Calculated properties

According to PBEsol, the (11-20) face of In2PBi (space group R3m, #160) (4.4 Å film) has an E_vac − E_VBM of 4.9 eV.
According to HSE06@PBE, the (001) surface of rock-salt SrO (space group Fm-3m) (7.8 Å film) has an E_vac − E_VBM of 4.9 eV.
At the HSE06 level, the (11-20) face of magnesium cadmium oxide (MgCd2O3) (space group P3m1, #156) (8.7 Å film) shows an E_vac − E_VBM of 6.4 eV.
At the LDA level, an atomically thin sheet of Bi3Sb5S6Se6 (remark: doubtful) shows an E_vac − E_VBM of 5.6 eV.
At the PW91 level, an atomically thin sheet of Sn2Ge2SSe3 (space group Pm, #6) (1 layer) (remark: doubtful) shows an E_vac − E_VBM of 4.1 eV.
According to r²SCAN, the (001) face of rutile chromium(IV) oxide (7.2 Å film) has an E_vac − E_VBM of 6.4 eV.
At the PBE+D3(BJ) level, a sheet of WMoS4 (space group Cm) (2 layers) (remark: doubtful) shows an E_vac − E_VBM of 5.3 eV.
At the PBEsol level, the (10-10) face of R8 germanium (9.3 Å film, hydrogen-capped) shows an E_vac − E_VBM of 4.4 eV.